Cs2SnBr2I4 [Imm2]; PET-OMat-S (machine-learned potential); ΔHf: -1.2 eV per atom
TiSe [Pnma]; PBE (remark: doubtful: it includes the strain energy of another functional's geometry); ΔHf: -1.1 eV per atom; vs observed: TiSe (phase not stated): formation enthalpy = -222 kJ/mol (298.15 K, provisional value, uncertainty 42 kJ/mol, phase homogeneity range uncertain, calorimetry)
Sc2Zn2InGaO8 [Cm]; MACE-MPA-0 (machine-learned potential); ΔHf: -2.3 eV per atom
CdO [F-43m]; PBE (remark: doubtful: it includes the strain energy of another functional's geometry); ΔHf: -1.0 eV per atom; vs observed: CdO (NaCl structure, Fm-3m): formation enthalpy = -1.32 eV/atom
CdMgMo2O8 [P2]; PBE; ΔHf: -2.0 eV per atom
ZrTiN [Pmn2_1]; PBEsol (remark: doubtful: it includes the strain energy of another functional's geometry); ΔHf: -1.4 eV per atom
TiSiC2 [P3m1]; PBE; ΔHf: -0.2 eV per atom
Sc4In2AlGaN8 [Fmm2]; rev-vdW-DF2 (remark: doubtful: it includes the strain energy of another functional's geometry); ΔHf: -1.2 eV per atom
CuPt-ordered InAlP2; rVV10 (remark: doubtful: it includes the strain energy of another functional's geometry); ΔHf: -0.4 eV per atom
Bi2Sb2SeTe5 [Cm]; LDA; ΔHf: -0.2 eV per atom
B2NP [R3m]; r2SCAN; ΔHf: -0.3 eV per atom
NaLi3H4 [Pm-3m]; PBE; ΔHf: -0.3 eV per atom